First-principles data

Formula  Space group  Case  Functional  Remark  Result
D03 Fe₃Ge  -  Cu_Fe defect (next to 8 Fe), substituted fraction x = 1/24  r²SCAN  -  substitution energy E_sub 0.56 eV
MnFe5CoNi5  P4mm  -  r²SCAN  doubtful: it relaxed to a cell whose proportions differ from the given one's by over 8%  bulk modulus B 175 GPa
M'-type YTaO₄  -  Pb_Y defect, substituted fraction x = 1/4  r2SCAN+rVV10  -  substitution energy E_sub 8.42 eV
CoAl  P3m1  (11-20) surface, 8.0 Å film  r²SCAN  -  nearest-neighbor distance averaged over all atoms 2.397 Å; separation of the film's two opposite outermost atomic planes 7.035 Å; minimum nearest-neighbour distance 2.320 Å
Ga₅Ge (010)  Cmmm  11.9-Å-thick slab  LDA  -  E_vac − EF 4.47 eV
TmNi4In  F-43m  neutral In vacancy, 24-atom cell  PBEsol  doubtful  D(E) averaged from about 0.4 eV below to about 0.4 eV above EF 1.935 states/eV per atom; net spin magnetisation per cell 7.419 μB
K₂NiF₆  Fm3̄m  -  HISS  -  theoretical largest spacing between adjacent energy levels near the Fermi level 5.610 eV; theoretical HOMO-LUMO energy gap ΔEHL 5.610 eV
BeP2  C2/c  Co substituting for P (site 1 of 5), 1 in 48  r²SCAN  -  substitution energy E_sub 2.76 eV
WPtNi₂ (100)  I4̄m2  5.5-Å-thick slab  r²SCAN  -  surface energy γ 2.92 J m⁻²
Au₈In  C2/m  V_Au× defect (site 2 of 3), supercell of 27 atoms, under indium-rich conditions  PET-MAD-S 1.6 (machine-learned potential)  -  formation energy E_f 0.38 eV
ordered MoS₀.₅Se₀.₅Te  Cm  sheet, layer count 1  SCAN+rVV10  doubtful  E_vac − E_CBM 3.85 eV
WSiGe  Amm2  -  PET-OMAD-S (machine-learned potential)  -  formation energy -0.01 eV per atom
MgMoN2  P63/mmc  Cr substituting for Mg, 1 in 8  HSE06  doubtful: it includes the strain energy of another functional's geometry  substitution energy E_sub 1.97 eV
Hg3Zn2Se5  Cm  Cd substituting for Hg (site 2 of 3), 1 in 9  r²SCAN  -  theoretical largest spacing between adjacent energy levels near the Fermi level 0.240 eV; theoretical HOMO-LUMO energy gap ΔEHL 0.240 eV
MgTl₂SiTeSe₃  Cm  -  PET-OMat-S (machine-learned potential)  -  formation energy -0.60 eV per atom
C₆NH₆Br₃  P2₁/m  S_Br defect (site 1 of 3), substituted fraction x = 1/6  HSE06@PBE  -  theoretical largest spacing between adjacent energy levels near the Fermi level 2.630 eV; theoretical HOMO-LUMO energy gap ΔEHL 1.393 eV; net spin magnetisation per cell 1 μB; maximum atom-resolved spin moment 0.302 μB